Simulation summary

- C4H8CuN2O4 (#14), pressure: 6 GPa: HSE06+D3 magnetic moment 0.1 Bohr magnetons per atom